monoclinic HfO₂, vacancy on the hafnium sublattice next to substitutional silicon on the hafnium site, defect charge -4, C1 point symmetry; r2SCAN; average Si–O bond length over 2 bonds to the defect Si 1.579 Å; net integrated spin magnetization 0 μB